r2SCAN meta-GGA run on Nb7Ru (I4/mmm, tetragonal), neutral ruthenium vacancy (VRu), supercell size: 32 atoms, chemical potential limit: Nb-rich finished: defect formation energy = 3.1 eV
MACE-MPA-0 (machine-learned potential) run on CoCu4Al2 (I4mm, tetragonal), neutral copper-on-aluminum antisite defect (CuAl) (site 1 of 2), 35-atom host supercell, chemical potentials taken from the elemental phases finished: defect formation energy = -0.4 eV
DFT (PBEsol) run on CdZn3Se3Te (R3m, rhombohedral) finished: elastic constant C33 = 98.12 GPa, elastic constant C44 = 20.23 GPa, highest zone-centre vibration of the computed cell = 203.2 cm⁻¹, Poisson's ratio (Hill average) = 0.322, longitudinal speed of sound in a polycrystal = 3.994 km/s, transverse speed of sound in a polycrystal = 2.046 km/s
DFT-LDA run on SiC2N4 (Pn-3m, cubic), substitutional cobalt impurity at the carbon site (CoC), 1 in every 16 substituted finished: net spin moment of the cell = 1 μB, largest spin moment on one atom = 1.106 μB
r2SCAN meta-GGA run on BaPtAl6 (P4/mmm, tetragonal), neutral interstitial hydrogen (H_i), 32 atoms/cell finished: largest shift of a host atom = 0.179 Å
HSE12s run on Cr3Si-type Nb3Pt finished: density of states within about 0.4 eV of the Fermi level = 0.862 states/eV per atom
PBEsol+DMFT run on WPd2Ag (P4/mmm, tetragonal), substitutional gold impurity at the silver site (AuAg), with 25% gold finished: largest lasting moment of a d shell in the paramagnet = 0.023 μB, largest instantaneous moment of a d shell = 0.764 μB
r2SCAN meta-GGA run on LaAgSb2 (P4/nmm) (remark: doubtful) finished: density of states within about 0.2 eV of the Fermi level = 0.201 states/eV per atom
DFT (PBEsol) run on Zr3Ni4Ge2Si2 (Immm, orthorhombic) finished: elastic Debye temperature = 520.2 K
DFT (PBEsol) run on RbAg2Cl3, (010)-oriented film, ~8 Å thick, indexed on the ordered crystal's axes, outermost Ag replaced by Cu finished: electron affinity = 3.5 eV
HSE06 hybrid DFT run on In2Al3P5 (R3m), (11-20) surface, 8.0 Å film finished: electron affinity = 4.0 eV
HSE06 hybrid DFT run on Rb2YScS4(11-20) surface (P-3m1, trigonal), d_slab = 3.9 Å finished: ionization potential = 5.8 eV
r2SCAN meta-GGA run on Ti2TaNi (P4/mmm), (110) surface, 8.4 Å film finished: surface energy = 2.2 J/m²
GAM run on copper zinc tin selenide (I-42m, tetragonal), substitutional zirconium impurity at the copper site (ZrCu), 1 in every 10 substituted (remark: doubtful: it includes the strain energy of another functional's geometry) finished: substitution energy = 0.1 eV
HSE06 hybrid DFT run on Fr2LaAgBr6 (Fm-3m), Cl substituting for Br, 1 in 18 (remark: doubtful: it includes the strain energy of another functional's geometry) finished: substitution energy = -0.3 eV
r2SCAN meta-GGA run on TaCuAl2 (P4/mmm, tetragonal) finished: density of states within about 0.4 eV of the Fermi level = 0.246 states/eV per atom
DFT (PBEsol) run on LuCd, (110)-oriented film, ~13 Å thick, outermost Cd replaced by In finished: mean distance to the nearest neighbour = 3.116 Å, height between the outermost atoms = 10.41 Å, distance from a replaced site to the nearest atom of the rest of the film = 3.127 Å
HSE06 hybrid DFT run on AlB5N6(100) surface (C2, monoclinic), d_slab = 7.9 Å finished: calculated smallest direct gap = 3.485 eV
DFT-LDA run on SnH2F2 (P21, monoclinic), substitutional gallium impurity at the tin site (GaSn), 1 in every 6 substituted (remark: doubtful: differences from other cells or methods may come from unequal k-meshes, smearings or other settings) finished: largest spin moment on one atom = 0.767 μB
DFT (PBEsol) run on Pd2InSb(100) surface (P21/c, monoclinic), d_slab = 7.9 Å finished: work function = 4.4 eV
HISS run on SnGe3Si12 (Cm), neutral Si interstitial, 48-atom cell finished: calculated widest gap near the Fermi level = 0.430 eV, calculated gap between filled and empty levels = 0.430 eV
HSE12s run on Zr2W2C3(11-20) surface (R-3m, rhombohedral), d_slab = 6.3 Å finished: density of states within about 0.2 eV of the Fermi level = 0.435 states/eV per atom
DFT (PBEsol) run on Cr2In4Se7S (Cm) finished: density of states within about 0.4 eV of the Fermi level = 0.295 states/eV per atom, spin polarisation near the Fermi level = -0.46 %, largest spin moment on one atom = 2.952 μB, energy of mixing from CrIn2Se4 and CrIn2S4 in the Imma structure = 4.225 meV/atom
DFT (PBEsol) run on FeCoMn4 (P21/m, monoclinic) (remark: doubtful) finished: net moment = 0.1 μB per atom
PET-OMat-S (machine-learned potential) run on MgZn3Se2S2 (Cmm2, orthorhombic) finished: energy of formation = -0.9 eV per atom
r2SCAN meta-GGA run on zirconium titanate (I41md, tetragonal), neutral zirconium vacancy (VZr), 36-atom host supercell, chemical potentials taken from the elemental phases finished: defect formation energy = 17.6 eV
MS1 run on K3Ag3Os3I2Cl16 (P1, triclinic), closely spaced dopants (remark: doubtful: it includes the strain energy of another functional's geometry) finished: interaction energy of the pair (negative for attraction) = -0.048 eV
r2SCAN meta-GGA run on Sr2IrPt3Ga4 (P-4m2, tetragonal), neutral gallium vacancy (VGa) (site 3 of 3), 30 atoms/cell finished: density of states within about 0.4 eV of the Fermi level = 0.368 states/eV per atom
AM05 run on In2Al3PAs4 (R3m), neutral Al vacancy (next to 3 As and 1 P), 40-atom cell finished: largest spin moment on one atom = 0.432 μB
DFT (PBEsol) run on ScNi2Al2 (P4/nmm, tetragonal) finished: calculated band gap = 0.0 eV
DFT (PBEsol) run on PuWC2 (Pnma, orthorhombic), neutral plutonium vacancy (VPu), 32 atoms/cell (remark: doubtful: differences from other cells or methods may come from unequal k-meshes, smearings or other settings) finished: largest spin moment on one atom = 3.633 μB
BEEF-vdW run on TiMnPd6Zn8 (I4/mmm, tetragonal) (remark: doubtful) finished: calculated band gap = 0.0 eV